DFT results

When a (11$\bar{2}$0)-oriented surface of Nb$_4$AgSnC$_2$ [#187] (thickness t = 4.8 Å) is calculated with DFT (PBEsol), the work function is 3.99 eV.
When Al$_3$GaGe$_2$O$_{10}$ [#34] is calculated with hybrid DFT (HSE06), the computed band gap is 5.40 eV.
When Fe$_7$Ni$_2$ [#164] is calculated with DFT (PBEsol) (remark: without LO-TO splitting), the highest zone-center phonon is 279 cm⁻¹.
We ran hybrid DFT (HSE06) on a neutral arsenic self-interstitial (As$_{i}$) in SrAs [#71] (32-atom cell, Sr-rich growth conditions) (remark: doubtful: it includes the strain energy of another functional's geometry) and found that its formation energy is 2.63 eV.
We ran DFT (PBEsol) on a (0001)-oriented surface of Pd$_2$TeSe$_6$ [#162] (thickness t = 9.7 Å) and found that its surface energy is 0.25 J/m².
We ran PBEsol+DMFT on MnPd9Ag2 [P4/mmm] and found that its largest lasting moment of a d shell in the paramagnet is 4.190 μB and its largest instantaneous moment of a d shell is 4.263 μB.
When a neutral aluminum-site vacancy (V$_{Al}$) (site 2 of 2) in Al$_4$ZrTiO$_{10}$ [#38] (48 atoms/cell) is calculated with DFT (PBEsol) (remark: doubtful: the cell isn't fully relaxed), the net spin moment of the cell is 3 μB and the largest spin moment on one atom is 0.554 μB.
When a tin-for-indium substitution (Sn$_{In}$) (10-fold site) in BaIr$_2$In$_9$ [#191] (site fraction 1/18) is calculated with DFT (r2SCAN), the density of states within about 0.4 eV of the Fermi level is 0.258 states/eV per atom.
We ran DFT (r2SCAN) on neutral antisite aluminum on the chromium sublattice (Al$_{Cr}$) in CrGa$_2$AlO$_6$ [#146] (40 atoms/cell) and found that its mean outward shift of the defect site's first shell of neighbours is -0.055 Å and its largest shift of a host atom is 0.065 Å.
When H$_4$Hg$_2$N$_2$BrCl [#25] is calculated with SG4, the electron effective mass is 0.55 electron masses.
When a (100)-oriented surface of TaW$_3$Mo$_4$ [#71] (thickness t = 7.9 Å) is calculated with HISS, the work function is 4.05 eV.
We ran rev-vdW-DF2 on a zinc-for-silicon substitution (Zn$_{Si}$) in TaNiSi [#166] (site fraction 1/8) and found that its density of states within about 0.4 eV of the Fermi level is 0.574 states/eV per atom.
When Zn substituting for Ge in La3Pt3Ge [P-1] (1 in 4) is calculated with DFT (r2SCAN), the density of states within about 0.4 eV of the Fermi level is 0.690 states/eV per atom.
When a hafnium-for-zirconium substitution (Hf$_{Zr}$) in Zr$_3$FeAl$_3$Si$_2$ [#189] (16.7% Hf-doped) is calculated with DFT (r2SCAN), the lattice constant a is 6.590 Å, the lattice constant c is 3.923 Å, the mean distance from the doped site to its 11 nearest neighbours is 2.913 Å and the change in volume per atom is -0.454 %.
We ran DFT (PBEsol) on a (001)-oriented slab of WNiSi (~10 Å thick, indexed on the ordered crystal's axes, outermost W replaced by Co) and found that its mean distance to the nearest neighbour is 2.317 Å, its height between the outermost atoms is 8.777 Å and its distance from a replaced site to the nearest atom of the rest of the film is 2.237 Å.
We ran r²SCAN+rVV10 on a neutral Ni-on-Ti antisite (site 2 of 2) in Ti3Rh2NiGaAl2 [Amm2] (27-atom cell, from the pure elements) and found that its formation energy is 1.81 eV.